First-principles data

| Compound | Space group | Theory | Volume per atom [Å^3/atom] |
|---|---|---|---|
| Mo4CrSi3 | I4/mcm | SG4 | 13.5 |